DFT results

(2×2)-O/Ru(0001) with 1/4 ML of O at hcp sites, reaction [C4H9S]* + MoO2Cl2 → Cl* + [C4H9S]MoO2Cl at a full inhibitor layer of butanethiol (bound by BuSH → C4H9S* + ½ H2; 5.7 per nm²), in-plane cell area 1.76 nm², pressure of the gas 10 Pa; transition-state theory on optB88-vdW//r²SCAN+rVV10 (remark: not checked against measurements; from a constrained structure, not a true saddle; the top may be a constrained point on the way into the layer; with estimated vibrations); Arrhenius activation energy of the surface reaction starting from the adsorbed state at 400 °C 2.60 eV; log k (base 10, k in s⁻¹) for the surface reaction from the adsorbed state at 400 °C -6.6; log10 kr (reverse reaction, kr in s⁻¹) at 400 °C 6.7; log10 of the reaction probability at 400 °C -19.2